When the RhCl3···HF precursor complex on the gas-phase oxidative-addition pathway to RhHCl3F (spin singlet) is calculated with ωB97X-D3(BJ), the interatomic distance R(F-H) for the bond cleaved during the reaction is 0.95 Å, the MBO(F–H) for the bond broken during the reaction is 0.88, the Rh–F separation for the bond created by the reaction is 2.27 Å, the MBO(Rh–F) for the bond formed during the reaction is 0.22, the Rh–H separation for the bond created by the reaction is 2.52 Å and the MBO(Rh–H) for the bond formed during the reaction is 0.00.